| compound | system | method | remark | interaction energy (1.1 Å apart) [eV] | interaction energy (1.2 Å apart) [eV] | interaction energy (1.3 Å apart) [eV] | interaction energy (1.4 Å apart) [eV] | interaction energy (1.5 Å apart) [eV] | interaction energy (1.6 Å apart) [eV] |
|---|---|---|---|---|---|---|---|---|---|
| isolated neutral Ca–Au atom pair | lowest state found, referenced to the free atoms | scalar-relativistic CCSD(T) | not checked against measurements | 102.2 | 66.44 | 43.43 | 28.47 | 18.61 | 11.92 |